{"formula": "SnSi3Ge4", "sg": "Amm2", "case": "Ga(Sn) defect, -2% biaxial strain in the (001) plane, 1/4 doping", "xc": "DFT-PBE", "lattice parameter a [Å]": 3.979, "unit cell dimension b [Å]": 7.976, "lattice parameter c [Å]": 11.64, "mean distance between the dopant and its 4 nearest neighbours [Å]": 2.439, "relative change in mean atomic volume [%]": -0.622}
{"formula": "InAlO3", "sg": "R3c", "case": "Si substituting for Al, 1 in 8", "xc": "DFT-PBEsol", "lattice parameter a [Å]": 5.160, "lattice parameter c [Å]": 13.24, "mean distance between the dopant and its 6 nearest neighbours [Å]": 1.833, "relative change in mean atomic volume [%]": -0.359}
{"formula": "marcasite-type RuSb2", "case": "Bi(Sb) defect, 1/16 substitution", "xc": "DFT-PBEsol", "lattice parameter a [Å]": 5.970, "unit cell dimension b [Å]": 6.679, "lattice parameter c [Å]": 3.183, "mean distance between the dopant and its 6 nearest neighbours [Å]": 2.906, "relative change in mean atomic volume [%]": 0.736}
{"formula": "Zn5SSe2Te2", "sg": "Imm2", "case": "Ga substituting for Zn (site 1 of 5), 20% Ga", "xc": "DFT-r2SCAN", "lattice parameter a [Å]": 4.413, "unit cell dimension b [Å]": 4.099, "lattice parameter c [Å]": 27.43, "mean distance between the dopant and its 4 nearest neighbours [Å]": 2.475, "relative change in mean atomic volume [%]": 2.161}